Task: estimate the ωB97M-V/C-PCM//B3LYP-D4 result for the aqueous cleavage of the Ta-O bond of TaO(OH)2-OTaO(OH)2 (a cluster model of Ta2O5) by HCl (3 further explicit waters, etchant at 1 mol/L, its parts already together, an alternative to the lowest path found, a path on which the metal first binds the new group) (remark: this method missed its lab check; rough, as a constrained structure stands in for a saddle; the metal has fewer neighbors than in many solids, so may react far more easily than its film; the metal may hold too few waters; ωB97M-V's barriers on metals are below measured ones; forms with a further bridge, which can be much lower, were left out).
Answer: overall free-energy barrier ΔG‡ (25 °C, largest climb from the reactants or any earlier minimum) 44.3 kJ mol⁻¹

Task: estimate the ωB97M-V/SMD//B3LYP-D4 result for acid hydrolysis of the Si–N bond in the SiCN cluster model Si(OH)3-N(CH3)2 by aqueous H3O⁺ (3 extra explicit H2O, [etchant] = 1 M, associative pathway) (remark: this method missed its lab check; ωB97M-V's Si-N barriers are far below those from measured etch rates).
Answer: overall free-energy barrier ΔG‡ (25 °C, largest climb from the reactants or any earlier minimum) 30.7 kJ mol⁻¹ and log10 of the Eyring rate constant per bond (s⁻¹) at 25 °C and 1 M etchant 7.4